{"formula": "WCo2Al", "sg": "Fm-3m", "case": "no spin", "xc": "PBEsol", "lattice parameter along the a axis [angstrom]": 5.815, "ρ [g/cc]": 11.10, "average distance from each atom to its closest neighbor [angstrom]": 2.518}
{"formula": "InCuNiSn", "sg": "Pmm2", "case": "at the lattice parameters of AgCuNiSn", "xc": "PBEsol", "average distance from each atom to its closest neighbor [angstrom]": 2.591, "mean bond length between the In site and its 12 nearest neighbours [angstrom]": 2.777}
{"formula": "TiN (titanium mononitride)", "case": "[110] axis strained by +1%, remaining dimensions unchanged", "xc": "PBE", "DOS within ~0.2 eV of E_F [states/eV per atom]": 0.435, "average Fermi velocity [10⁵ m/s]": 6.868, "ΔE vs. the undeformed cell [meV/atom]": 1.346, "applied uniaxial stress (σ > 0 for tension) [GPa]": 5.023}
{"formula": "MgO (magnesia)", "case": "sheet", "xc": "PBE", "electron affinity χ [eV]": 2.0}
{"formula": "cubic LAO", "case": "-3% [110] uniaxial strain", "xc": "PBE+D3(BJ)", "remark": "doubtful", "m_h* (harmonic average over directions) [m_e]": 0.862}
{"formula": "CsKO", "sg": "F-43m", "xc": "PBE+D3(BJ)", "lowest Γ-point phonon frequency excluding acoustic modes (imaginary reported as negative) [cm⁻¹]": 129.1}
{"formula": "Sn2GeSiO8", "sg": "I-4", "xc": "MACE-MPA-0 (machine-learned potential)", "modulus of rigidity (Hill average) [GPa]": 48.81, "Hill Young's modulus E_H [GPa]": 134.9, "C11 [GPa]": 358.8, "C12 [GPa]": 202.7, "C13 [GPa]": 131.9, "C33 [GPa]": 196.8}
{"formula": "Na4SnO4 (sodium orthostannate)", "sg": "P-1", "xc": "PBE+D3(BJ)", "conduction-band effective mass [m_e]": 0.38}
{"formula": "ZrW2Mo", "sg": "P2/m", "xc": "PBE", "ΔE_f [eV/atom]": 0.1}
{"formula": "MnCoSn2", "sg": "Fm-3m", "case": "-2.4% (111) biaxial strain, out-of-plane dimension fixed", "xc": "LAK", "remark": "not the ground state", "calculated band-gap energy [eV]": 0.0}
{"formula": "Ga2NAs", "sg": "P3m1", "xc": "PBEsol", "mean atomic volume [Å³/atom]": 17}
{"formula": "Ni2Cu3", "sg": "C2/m", "case": "-3% [100] uniaxial strain", "xc": "MACE-MPA-0 (machine-learned potential)", "ΔE vs. the undeformed cell [meV/atom]": 7.746, "applied uniaxial stress (σ > 0 for tension) [GPa]": -7.316}